DFT results

Al8TaTi3 in Amm2, orthorhombic, V_{Ti}^× (site 1 of 3), 36-atom supercell by r2SCAN -> mean radial shift ⟨Δr⟩ of the defect's first neighbours (negative if inward) -0.029 Å, maximum displacement of a host atom from its unrelaxed position 0.107 Å
kesterite Cu2ZnSnSe4 in I-4, Pt substituting for Sn, 1 in 5 by r2SCAN+D3(BJ) -> substitution energy 1.84 eV
VO2 (vanadium(IV) oxide) in Cmcm, orthorhombic, (110) face, t_film = 4.7 Å by r2SCAN -> average nearest-neighbour interatomic distance 1.767 Å, film thickness t from the outermost nuclear positions 2.930 Å, shortest interatomic distance 1.682 Å
Pd3VTi4(110) slab in P4/mmm, tetragonal, t_film = 8.1 Å by PBEsol -> vacuum work function 4.24 eV
Ca8As5S in I-4, Sn substituting for As (site 2 of 2), 1 in 10 by PBEsol -> near-Fermi-level density of states (DOS, window half-width ≈ 0.4 eV) 0.138 states/eV per atom
Al2In3As4Sb(010) slab in Imm2, orthorhombic, t_film = 8.5 Å by HISS -> valence band maximum below the vacuum level 5.30 eV
2H-copper(I) aluminate, Te_{Cu}, 1 in every 8 substituted by PBEsol -> substitution energy 0.45 eV
Nb6TaHf in Amm2, orthorhombic, Mn_{Ta}, 25% Mn-doped by r2SCAN+rVV10 -> near-Fermi-level density of states (DOS, window half-width ≈ 0.4 eV) 1.254 states/eV per atom
NaMg2InSe4 in I-42m, (100) surface, 9.4 Å film by BEEF-vdW -> valence band maximum below the vacuum level 5.63 eV
BaAu2VSe4 in I222, (001) surface, 8.3 Å film by HSE06 (remark: doubtful: the run may have ended in a false, metastable or unconverged electronic or spin state) -> calculated energy gap 1.18 eV
fergusonite yttrium orthoniobate in C2/c, monoclinic, Li_{Nb}, 1 in every 8 substituted by HSE06 -> calculated gap between the highest occupied and lowest unoccupied levels 2.651 eV, total spin magnetic moment of the cell 4 Bohr magnetons, maximum local spin moment 0.722 Bohr magnetons
AlFe4Si3 in P4/mmm, tetragonal, Zn_{Al}, 1 in every 4 substituted by r2SCAN -> near-Fermi-level density of states (DOS, window half-width ≈ 0.4 eV) 0.502 states/eV per atom
AlSb (aluminium antimonide) in F-43m, cubic, Br_{Sb}, 1 in every 16 substituted by LDA (remark: doubtful: it includes the strain energy of another functional's geometry) -> substitution energy 1.28 eV
CGe3 in Pmmn, orthorhombic by r2SCAN+rVV10 (remark: doubtful: it includes the strain energy of another functional's geometry) -> E_form 0.41 eV atom⁻¹
Mo2S3Te in P-3m1, neutral Mo vacancy (next to 6 S), 36-atom cell, from the pure elements by r2SCAN+D3(BJ) -> formation energy E_f 6.23 eV
Cs2LiCrI6 in P-3m1, neutral O interstitial, 30-atom cell by DD-r2SCANH -> calculated largest spacing between adjacent energy levels near the Fermi level 2.770 eV, calculated gap between the highest occupied and lowest unoccupied levels 2.770 eV, total spin magnetic moment of the cell 11 Bohr magnetons, maximum local spin moment 3.348 Bohr magnetons